r2SCAN on r2SCAN+rVV10 geometries run on hydroxylated anatase TiO2(001) surface (4.7 terminal OH/nm²), N atom (in C11H24N3Zr; bonded to 2 C and Zr; N-C 1.44 to 1.45 Å, N-Zr 2.11 Å) of reacted ZrCp(NMe2)3 (turned into C11H24N3Zr (with H from the slab, on O)), surface concentration Γ = 0.78 nm⁻² (remark: the real surface's full reconstruction is left out; other products may be lower) finished: net Bader charge of the nitrogen atom in the ground state = -1.27 e, Bader charge of N with the core hole (hole charge included) = -1.21 e, increase in the adsorbate's Bader electron population with the core hole (an overestimate of the charge transfer) = 0.11
optB86b-vdW on r2SCAN geometries run on intermetallic ScAl (Pm-3m), vacancy-mediated migration of tantalum, on the Al sublattice, in a pair with one Al vacancy (remark: not checked against measurements) finished: solute–vacancy binding energy (positive = attractive) = -0.14 eV
r2SCAN on r2SCAN+rVV10 geometries run on hydroxyl-covered m-HfO2(-111) with terminal OH at 2.3/nm², bridging OH at 2.3/nm² and H2O at 2.3/nm², surface O atom (bonded to 2 H and Hf; donating an H bond to O; 0.2 Å below the adsorbate-free surface's top heavy atom) beside intact adsorbed RuO4, surface concentration Γ = 0.76 nm⁻² (remark: a bond of the surface opens) finished: net Bader charge of the oxygen atom in the ground state = -1.31 e, Bader charge of O with the core hole (hole charge included) = -0.98 e
r2SCAN+rVV10 run on freestanding (100)-oriented Hf0.5Zr0.5O2 thin film 6 cation layers thick, cut from the ferroelectric orthorhombic Pca2_1 phase, spontaneous polarization along c, alternate-plane Hf/Zr ordering, 1×2 surface cell, unterminated, 1 Mg_Hf and 1 V_O in a 51 Å² cell, dopants in the central cation layers (remark: not checked against measurements; the doped film is only metastable) finished: average change in bond vectors upon doping, cation layer 1 counted from the side whose vacuum level is higher before doping = 0.32 Å, average change in bond vectors upon doping, cation layer 2 counted from the side whose vacuum level is higher before doping = 0.39 Å, average change in bond vectors upon doping, cation layer 3 counted from the side whose vacuum level is higher before doping = 0.34 Å, average change in bond vectors upon doping, cation layer 4 counted from the side whose vacuum level is higher before doping = 0.07 Å, average change in bond vectors upon doping, cation layer 5 counted from the side whose vacuum level is higher before doping = 0.03 Å, average change in bond vectors upon doping, cation layer 6 counted from the side whose vacuum level is higher before doping = 0.01 Å